Computed values

compound; symmetry; system; theory; remark; result
monoclinic HfO2; P21/c; Se on O's site, on the O site with 3 Hf neighbours at a mean 2.08 Å, net spin 1 μB at charge +1 and 0 μB at charge 0; DFT (r2SCAN); "it has rearranged away from the named sites; one charge is never the lowest (negative U); such values missed their lab check"; luminescence band width at 0 K for capture of an electron by the defect with charge +1 0.52 eV
β-trisilicon tetranitride; -; iron at an interstitial site, overall spin moment 3 μB when the defect charge is -1, 2 μB when it is -2, metastable arrangement when it is -2; DFT (r2SCAN); such values missed their lab check; luminescence band width at 0 K for capture of a hole by the defect with charge -2 0.49 eV